First-principles data

With DD-RSH-CAM, we obtain for Li₂PtH₆ (Fm-3m, No. 225) (+1% uniaxial strain along [110]) a calculated smallest direct gap of 6.351 eV.

Calculations on PdPtSe2O6 (P-1) (-1% uniaxial strain along [001]) with DFT (LDA) yield a calculated smallest direct gap of 1.170 eV.

With optPBE-vdW, we obtain for Pb₂CdBeSe₄ (P3m1, No. 156) a calculated smallest direct gap of 1.107 eV.

Calculations on cubic ZnO₂ (+3% uniaxial strain along [110], other dimensions held) with GLLB-SC yield a calculated smallest direct gap of 4.159 eV.

With hybrid DFT (HSE06), we obtain for CdHg3S4 (P-43m) (-3% biaxial strain in the (110) plane) a calculated smallest direct gap of 0.779 eV.

With rev-vdW-DF2, we obtain for As₂S₂Se (R-3m, No. 166) a calculated smallest direct gap of 0.681 eV.

With r²SCANh, we obtain for MgZrTe₂ (P6₃/mmc, No. 194) a calculated smallest direct gap of 0.926 eV.

Calculations on Mg3Cd2ZnSe6 (P3m1) with SG4 yield a calculated smallest direct gap of 1.147 eV.

With hybrid DFT (HSE06), we obtain for AgHf₂N₃ (P-3m1, No. 164) a calculated smallest direct gap of 3.164 eV.

With PBE0, we obtain for Pb7SnS6Se2 (P2/m) (remark: doubtful: the k-points may have missed a band edge, or a crossing of bands) a calculated smallest direct gap of 1.190 eV.

With HSE06+D3(BJ), we obtain for C₄H₆O₂S₂ (P-1, No. 2) a calculated smallest direct gap of 3.833 eV.

With hybrid DFT (HSE06), we obtain for PtZrSe₃Te (Pm, No. 6) (-1.5% uniaxial strain along [001]) (remark: doubtful) a calculated smallest direct gap of 0.411 eV.